Simulation summary

Compound; Space group; System; Theory; Remark; Result
K2ThSeS2; C2/m; K vacancy, site 2a at 0 0 0; r²SCAN+rVV10 with HSE06 band edges; further charges may be stable; "zero-phonon line (ZPL) for electron capture at q = 0 2.77 eV; Franck–Condon relaxation energy on electron trapping by the 0 charge state 0.64 eV; average phonon energy ⟨ħω⟩ for electron trapping at a defect of charge 0 22 meV; lower-bound estimate of the Huang–Rhys parameter S for electron trapping in charge state 0 29.4; classical electron capture barrier for charge state 0 1.80 eV; PL band maximum ħω_max for radiative capture of a CBM electron in charge state 0 2.14 eV"
BiCdS2Br; C2/m; substitutional Sn on the Bi site (SnBi); r²SCAN with HSE06 band edges; further charges may be stable; "zero-phonon line (ZPL) for electron capture at q = 0 1.53 eV; Franck–Condon relaxation energy on electron trapping by the 0 charge state 0.62 eV; average phonon energy ⟨ħω⟩ for electron trapping at a defect of charge 0 24 meV; lower-bound estimate of the Huang–Rhys parameter S for electron trapping in charge state 0 25.5; classical electron capture barrier for charge state 0 0.33 eV; PL band maximum ħω_max for radiative capture of a CBM electron in charge state 0 0.91 eV"
magnesium zinc oxide MgZnO2; Pmc21; Mg vacancy (VMg); r²SCAN with HSE06 band edges; -; "zero-phonon line (ZPL) for electron capture at q = -1 1.58 eV; Franck–Condon relaxation energy on electron trapping by the -1 charge state 0.75 eV; average phonon energy ⟨ħω⟩ for electron trapping at a defect of charge -1 57 meV; lower-bound estimate of the Huang–Rhys parameter S for electron trapping in charge state -1 13.3; classical electron capture barrier for charge state -1 0.23 eV; PL band maximum ħω_max for radiative capture of a CBM electron in charge state -1 0.83 eV"
Cd3TeS2; Fdd2; Cd vacancy (VCd), Wyckoff site 16b, x = 0.02, y = 0.08, z = 0.51; r²SCAN+rVV10 with HSE06 band edges; -; "zero-phonon line (ZPL) for electron capture at q = +2 0.97 eV; Franck–Condon relaxation energy on electron trapping by the +2 charge state 1.37 eV"
InAlP2; I-42d; interstitial Al; r²SCAN with HSE06 band edges; further charges may be stable; "zero-phonon line (ZPL) for electron capture at q = +3 1.30 eV; Franck–Condon relaxation energy on electron trapping by the +3 charge state 0.08 eV; PL band maximum ħω_max for radiative capture of a CBM electron in charge state +3 1.21 eV; spectral width of the emission at T = 300 K (e⁻ capture, initial q = +3) 0.15 eV"
KAsF6; R-3m; substitutional Si on the As site (SiAs); r²SCAN with HSE06 band edges; further charges may be stable; "zero-phonon line (ZPL) for electron capture at q = 0 4.00 eV; Franck–Condon relaxation energy on electron trapping by the 0 charge state 2.63 eV; average phonon energy ⟨ħω⟩ for electron trapping at a defect of charge 0 64 meV; lower-bound estimate of the Huang–Rhys parameter S for electron trapping in charge state 0 41.2; classical electron capture barrier for charge state 0 0.18 eV; PL band maximum ħω_max for radiative capture of a CBM electron in charge state 0 1.38 eV"
barium gold oxide BaAu2O4; I41/a; substitutional C on the O site (CO); r²SCAN with HSE06 band edges; further charges may be stable; "zero-phonon line for hole capture in charge state -1 2.22 eV; Franck–Condon relaxation energy on hole trapping by the -1 charge state 0.38 eV; average vibrational quantum for hole capture by a center of charge -1 40 meV; S (Huang–Rhys, lower bound) for h⁺ capture at q = -1 9.6; classical NMP hole-capture barrier (initial charge state -1) 2.22 eV; PL peak position for radiative hole capture by the -1 charge state 1.84 eV"
silver magnesium tin selenide Ag2MgSnSe4; I-4; Sn vacancy (VSn); r²SCAN+rVV10 with HSE06 band edges; further charges may be stable; "zero-phonon line for hole capture in charge state -1 0.82 eV; Franck–Condon relaxation energy on hole trapping by the -1 charge state 0.13 eV; PL peak position for radiative hole capture by the -1 charge state 0.69 eV; emission FWHM at 300 K for hole capture in charge state -1 0.19 eV"
tetragonal SrSnO3; -; Sn vacancy (VSn); r²SCAN with HSE06 band edges; -; "zero-phonon line for hole capture in charge state -1 1.78 eV; Franck–Condon relaxation energy on hole trapping by the -1 charge state 1.30 eV"
barium lanthanum scandium oxide BaLa2Sc2O7; P42/mnm; O vacancy (VO), crystallographic position 8j, x/a = 0.3, y/b = 0.3, z/c = 0.29; r²SCAN with HSE06 band edges; further charges may be stable; "zero-phonon line for hole capture in charge state +1 3.21 eV; Franck–Condon relaxation energy on hole trapping by the +1 charge state 0.82 eV; average vibrational quantum for hole capture by a center of charge +1 53 meV; S (Huang–Rhys, lower bound) for h⁺ capture at q = +1 15.5; classical NMP hole-capture barrier (initial charge state +1) 1.73 eV; PL peak position for radiative hole capture by the +1 charge state 2.39 eV"
Al4C2SeS; I-4; substitutional Co on the Al site (CoAl); r²SCAN with HSE06 band edges; -; "zero-phonon line for hole capture in charge state -1 1.63 eV; Franck–Condon relaxation energy on hole trapping by the -1 charge state 0.28 eV; average vibrational quantum for hole capture by a center of charge -1 60 meV; S (Huang–Rhys, lower bound) for h⁺ capture at q = -1 4.7; classical NMP hole-capture barrier (initial charge state -1) 1.59 eV; PL peak position for radiative hole capture by the -1 charge state 1.34 eV"
indium aluminum phosphide In7AlP8; F-43m; substitutional O on the P site (OP), Wyckoff position 16e at (0.88, 0.88, 0.88); r²SCAN+rVV10 with HSE06 band edges; -; "zero-phonon line for hole capture in charge state 0 1.19 eV; Franck–Condon relaxation energy on hole trapping by the 0 charge state 0.12 eV; average vibrational quantum for hole capture by a center of charge 0 29 meV; S (Huang–Rhys, lower bound) for h⁺ capture at q = 0 4.0; classical NMP hole-capture barrier (initial charge state 0) 2.46 eV; PL peak position for radiative hole capture by the 0 charge state 1.07 eV"